{"formula": "a-SiO2 (4.1 OH/nm²)", "case": "band of the antisymmetric Si-O stretch of O bonded to two Si (one mode per cell) at the reacting site after the step O-H* + SiMe3Cl → O-SiMe2Cl* + CH4, supercell cross-section 1.5 nm²", "xc": "r2SCAN+rVV10", "remark": "one small patch, and a learned potential made the glass; the product may have lower forms", "average length of the stretching bonds [angstrom]": 1.615, "bond-parallel Cartesian force constant k_∥ between the two bonded atoms [eV/Å²]": 26.6}
{"formula": "(0001) face of beta-Si3N4 carrying 6.0 NH2 sites and 6.0 NH sites per nm²", "case": "band of the N-H stretch of weakly hydrogen-bonded NH bonded to two Si (one mode per cell) at the reacting site before the step N-MoF5* + N2H4 → N-MoF4(NHNH2)* + HF (earlier: MoF6 binds at N-H and loses F as HF; one surface proton had also moved), supercell cross-section 1.5 nm²", "xc": "rev-vdW-DF2", "average length of the stretching bonds [angstrom]": 1.034}
{"formula": "H/Si(001)-(2×1) (fully covered apart from the reacting sites)", "case": "band of the antisymmetric Si-H stretch of SiH2 bonded to two Si (one mode per cell) at the reacting site after the step Si2H6(g) → Si2H5* + H* (at the two atoms of one dimer (bare Si and bare Si)), supercell cross-section 2.4 nm²", "xc": "rev-vdW-DF2", "remark": "the product may have lower forms", "average length of the stretching bonds [angstrom]": 1.500}
{"formula": "(2×1)-reconstructed Ge(100) surface with each dimer capped by one SH and one H and all SH on the same side of the row", "case": "band of the S-H stretch of SH bonded to Ge (4 modes per cell), supercell cross-section 1.3 nm²", "xc": "r2SCAN+rVV10", "average length of the stretching bonds [angstrom]": 1.347, "bond-parallel Cartesian force constant k_∥ between the two bonded atoms [eV/Å²]": 24.5}